First-principles data

Calculations on a Nb dopant on a Hf site (Nb_Hf) (site 1 of 3) in Hf3VN4 (R-3m) (doped with 5.56% niobium) with PBEsol+DMFT yield a long-time d-shell moment in the paramagnet (maximum over sites) of 0.710 μB and a max. d-shell μ_inst of 1.868 μB.